| compound | space group | case | method | remark | surface energy [J/m2] |
|---|---|---|---|---|---|
| Ti₄MnRh₃ | P4/mmm | (110) slab, 6.3 Å film | HSE06 | doubtful: it includes the strain energy of another functional's geometry | 2.30 |
| InAlP2 | I-42d | (110) surface, 4.0 Å film | r2SCAN | - | 0.72 |